lone Ta ad-atom on Zn(0001); transition-state theory on PBEsol with r2SCAN+rVV10's prefactor (remark: the same calculation in r2SCAN+rVV10 missed its lab check on barriers); rate per path of hopping in the easiest direction (25 °C): 1.5e-06 s⁻¹; rate per path of hopping in the easiest direction (100 °C): 0.0076 s⁻¹; rate per path of hopping in the easiest direction (250 °C): 130 s⁻¹; rate per path of hopping in the easiest direction (400 °C): 29000 s⁻¹
a single Fe adatom on monolayer MoTe2; transition-state theory on rev-vdW-DF2 with r2SCAN+rVV10's prefactor (remark: the same calculation in r2SCAN+rVV10 missed its lab check on barriers; assumes that the spin changes freely along the path); rate per path of hopping in the easiest direction (25 °C): 0.20 s⁻¹; rate per path of hopping in the easiest direction (100 °C): 130 s⁻¹; rate per path of hopping in the easiest direction (250 °C): 220000 s⁻¹; rate per path of hopping in the easiest direction (400 °C): 1.3e+07 s⁻¹
lone Ge ad-atom on Ir(100); transition-state theory on RPBE with r2SCAN+rVV10's prefactor (remark: the same calculation in r2SCAN+rVV10 missed its lab check on barriers); rate per path of hopping in the easiest direction (25 °C): 0.25 s⁻¹; rate per path of hopping in the easiest direction (100 °C): 110 s⁻¹; rate per path of hopping in the easiest direction (250 °C): 120000 s⁻¹; rate per path of hopping in the easiest direction (400 °C): 5.8e+06 s⁻¹
lone Al ad-atom on Pt(100); transition-state theory on RPBE with r2SCAN+rVV10's prefactor (remark: the same calculation in r2SCAN+rVV10 missed its lab check on barriers); rate per path of hopping in the easiest direction (25 °C): 3e-09 s⁻¹; rate per path of hopping in the easiest direction (100 °C): 6.1e-05 s⁻¹; rate per path of hopping in the easiest direction (250 °C): 5.0 s⁻¹; rate per path of hopping in the easiest direction (400 °C): 2700 s⁻¹
a single Ag adatom on Ta(110) under 1.5% of biaxial tension; transition-state theory on PBEsol with r2SCAN+rVV10's prefactor (remark: not checked against measurements); rate per path of hopping in the easiest direction (25 °C): 7.1e+06 s⁻¹; rate per path of hopping in the easiest direction (100 °C): 7.7e+07 s⁻¹; rate per path of hopping in the easiest direction (250 °C): 1.2e+09 s⁻¹; rate per path of hopping in the easiest direction (400 °C): 5.2e+09 s⁻¹
single adatom of Co on Cu(111) with one quarter of its top-layer sites taken by Zn; transition-state theory on RPBE with r2SCAN+rVV10's prefactor (remark: not checked against measurements; the added element's arrangement is assumed); rate per path of hopping in the easiest direction (25 °C): 6.6e+08 s⁻¹; rate per path of hopping in the easiest direction (100 °C): 3.4e+09 s⁻¹; rate per path of hopping in the easiest direction (250 °C): 2.1e+10 s⁻¹; rate per path of hopping in the easiest direction (400 °C): 6e+10 s⁻¹
one Al adatom on the Co(0001) surface biaxially compressed by 1.5%; transition-state theory on r2SCAN+rVV10 with RPBE's prefactor (remark: not checked against measurements; only a scale, as the barrier is under 3 kT); rate per path of hopping in the easiest direction (400 °C): 1.6e+11 s⁻¹
one Ti adatom on strained Rh(111) (εxx = εyy = +1.5%); transition-state theory on PBEsol (remark: not checked against measurements); rate per path of hopping in the easiest direction (25 °C): 1.2e+07 s⁻¹; rate per path of hopping in the easiest direction (100 °C): 1.5e+08 s⁻¹; rate per path of hopping in the easiest direction (250 °C): 2.5e+09 s⁻¹; rate per path of hopping in the easiest direction (400 °C): 1.2e+10 s⁻¹
a single Ge adatom on monolayer 1T-PtS2; transition-state theory on PBEsol with r2SCAN+rVV10's prefactor (remark: the same calculation in r2SCAN+rVV10 missed its lab check on barriers); rate per path of hopping in the easiest direction (25 °C): 3.6e+09 s⁻¹; rate per path of hopping in the easiest direction (100 °C): 1.3e+10 s⁻¹; rate per path of hopping in the easiest direction (250 °C): 5.5e+10 s⁻¹
a single Ag adatom on Re(0001); transition-state theory on r2SCAN+rVV10 (remark: this method missed its lab check on barriers; only a scale, as the barrier is under 3 kT); rate per path of hopping in the easiest direction (250 °C): 1.1e+11 s⁻¹; rate per path of hopping in the easiest direction (400 °C): 1.9e+11 s⁻¹
single adatom of Co on Ru(0001) with one quarter of its top-layer sites taken by Pd; transition-state theory on PBEsol with r2SCAN+rVV10's prefactor (remark: not checked against measurements; the added element's arrangement is assumed); rate per path of hopping in the easiest direction (25 °C): 0.0033 s⁻¹; rate per path of hopping in the easiest direction (100 °C): 3.3 s⁻¹; rate per path of hopping in the easiest direction (250 °C): 8800 s⁻¹; rate per path of hopping in the easiest direction (400 °C): 700000 s⁻¹
lone Pb ad-atom on Mo(110); transition-state theory on RPBE with r2SCAN+rVV10's prefactor (remark: the same calculation in r2SCAN+rVV10 missed its lab check on barriers); rate per path of hopping in the easiest direction (25 °C): 6.1e+07 s⁻¹; rate per path of hopping in the easiest direction (100 °C): 4.5e+08 s⁻¹; rate per path of hopping in the easiest direction (250 °C): 4.4e+09 s⁻¹; rate per path of hopping in the easiest direction (400 °C): 1.5e+10 s⁻¹